First-principles data

DFT-HSE06 run on Ti(CO3)2 (010) in P2_1/c, outermost layer 2 O, subsurface C, from the bulk band edges finished: electron affinity = 6.11 eV
DFT-HSE06 run on Ba3SrBiO6 in R-3, (10-11) surface, ending in half a plane of Bi over O and BaO, from the bulk band edges finished: electron affinity = 1.86 eV
r2SCAN+rVV10 run on Ga2Te5 in I4/m, (101) surface, ending in Te over Ga, from the bulk band edges finished: electron affinity = 4.19 eV
DFT-r2SCAN run on LaSF (100) in P4/nmm, outermost layer half a layer of LaSF, subsurface LaSF, from the bulk band edges finished: electron affinity = 3.79 eV
DFT-HSE06 run on Ba8HfTi7O24 (100) in I4mm, outermost layer HfTi7O16, subsurface Ba8O8, from the bulk band edges finished: electron affinity = 3.95 eV
DFT-HSE06 run on InGa2AlO6 (110) in C2/c, outermost layer O, subsurface In, from the bulk band edges finished: electron affinity = 4.05 eV
DFT-HSE06 run on CaSiP2 (001) in P4_12_12, outermost layer 2 P, subsurface Ca, from the bulk band edges finished: electron affinity = 3.85 eV
DFT-HSE06 run on Fe2O(SO4)2 (110) in C2/m, outermost layer half a layer of O, subsurface O, S, half a layer of O and Fe, from the bulk band edges finished: electron affinity = 6.02 eV
DFT-r2SCAN run on Ba2CuTeO6 (111) in P-1, outermost layer Ba, subsurface O, from the bulk band edges finished: electron affinity = 3.02 eV
DFT-r2SCAN run on Gd3Y13O24 in C2, (001) surface, ending in Gd3YO6 over YO2, from the bulk band edges finished: electron affinity = 0.45 eV
DFT-HSE06 run on orthorhombic AgInS2 (110), outermost layer AgS, subsurface AgS and InS, from the bulk band edges finished: electron affinity = 5.20 eV
DFT-HSE06 run on Mg6SeS5 (111) in C2/m, outermost layer Mg2S2, subsurface Mg2SeS, from the bulk band edges finished: electron affinity = 2.38 eV
DFT-r2SCAN run on SrCu2GeS4 (10-10) in P3_221, outermost layer S, subsurface S and Sr, from the bulk band edges finished: electron affinity = 3.42 eV
DFT-HSE06 run on stannite Cu2HgGeS4 (110), outermost layer half a layer of Cu, subsurface S, from the bulk band edges finished: electron affinity = 4.97 eV
DFT-r2SCAN run on wurtz-stannite Cu2HgSiS4 (120), outermost layer Si, subsurface CuS, from the bulk band edges finished: electron affinity = 4.61 eV
DFT-HSE06 run on Sr7CaPt2O12 (11-20) in R32, outermost layer 2 Sr, subsurface 2 O, from the bulk band edges finished: electron affinity = 0.15 eV
DFT-r2SCAN run on PdHfF6 (10-11) in R-3, outermost layer half a layer of Pd, subsurface F, from the bulk band edges finished: electron affinity = 5.81 eV
DFT-r2SCAN run on half-Heusler TiPtGe (100), outermost layer Pt, subsurface TiGe, from the bulk band edges finished: electron affinity = 4.01 eV
r2SCAN+rVV10 run on Sr3Ge2As4 (100) in P2_1/c, outermost layer Sr (out of SrGe), subsurface half a layer of As, Ge, 2 Sr, Ge (out of SrGe) and As, from the bulk band edges finished: electron affinity = 1.06 eV
DFT-HSE06 run on Ba2SrO3 (103) in Immm, outermost layer O, subsurface Ba2SrO, from the bulk band edges finished: electron affinity = 0.41 eV
DFT-r2SCAN run on MgIn2F4 (110) in C2/c, outermost layer In, subsurface F, from the bulk band edges finished: electron affinity = 2.70 eV
DFT-r2SCAN run on SrSc2O4 in Cmcm, (001) surface, ending in SrO over O, from the bulk band edges finished: electron affinity = 0.68 eV
DFT-r2SCAN run on SrCu4S3 in Cmcm, (001) surface, ending in SrS over Cu, from the bulk band edges finished: electron affinity = 3.11 eV
DFT-HSE06 run on orthorhombic ZnAs (010), outermost layer Zn, subsurface As, from the bulk band edges finished: electron affinity = 3.97 eV
DFT-HSE06 run on Bi2WO6 (010) in C2/m, outermost layer Bi2WO6, subsurface Bi2WO6, from the bulk band edges finished: electron affinity = 3.94 eV
DFT-HSE06 run on In4GeSb2Te in I-42m, (001) surface, ending in half a plane of In over GeTe, from the bulk band edges finished: electron affinity = 4.23 eV
r2SCAN+U run on Ni2TiO4 (110) in Fd-3m, outermost layer half a layer of NiO2, subsurface NiTiO2, from the bulk band edges finished: electron affinity = 2.97 eV
DFT-HSE06 run on Ba3Ta2O8 (01-15) in R-3m, outermost layer O, subsurface 2 O, from the bulk band edges finished: electron affinity = 1.17 eV
DFT-r2SCAN run on Ba4HfTi3O12 (100) in I4mm, outermost layer HfTi3O8, subsurface Ba4O4, from the bulk band edges finished: electron affinity = 4.07 eV
DFT-r2SCAN run on MnAlSi (101) in I4mm, outermost layer half a layer of Si, subsurface Al, from the bulk band edges finished: electron affinity = 3.34 eV
DFT-r2SCAN run on CdZnSeS in P3m1, (10-10) surface, ending in ZnS over CdSe, from the bulk band edges finished: electron affinity = 4.55 eV
DFT-HSE06 run on orthorhombic CaTiO3 (100) in Pnma, outermost layer 2 O, subsurface Ca, from the bulk band edges finished: electron affinity = 3.62 eV